First-principles data

compound  system  functional  remark  (+1/0) charge transition level above the VBM of amorphous Al2O3 [eV]
an O vacancy near the interface of amorphous Al2O3 on amorphous SiO2  1.2 Å into the amorphous Al2O3 from interface 2, at a site bonded to 2 Al  r2SCAN meta-GGA  one site in one model; a metastable level in HSE06; the same calculation in HSE06 missed its lab check  1.55